| formula | space group | case | functional | surface energy [J/m²] |
|---|---|---|---|---|
| Rb$_4$BeP$_2$(11$\bar{2}$0) slab | R$\bar{3}$m, #166 | t$_{film}$ = 11.5 Å | GGA-PBEsol | 0.3 |